Simulation summary

Pt6VY in P4/mmm by r²SCAN → number of 4d electrons per yttrium atom in filled states 2.2, E_F-referenced center of mass of the occupied Y 4d partial DOS -3.60 eV, number of 3d electrons per vanadium atom in filled states 3.7, E_F-referenced center of mass of the occupied V 3d partial DOS -2.32 eV, number of 5d electrons per platinum atom in filled states 9.0, E_F-referenced center of mass of the occupied Pt 5d partial DOS -3.50 eV